## tetragonal Ba-Au-Zn-Ga compound Ba₂Au₄ZnGa₃ [P4̄m2, #115]
r²SCAN results
resistivity times mean free path along worst axis: 20.3 ×10⁻¹⁶ Ω m²

## tetragonal lanthanum gold hydride LaAuH [P4/nmm, #129]
r²SCAN results
resistivity times mean free path along worst axis: 18.7 ×10⁻¹⁶ Ω m²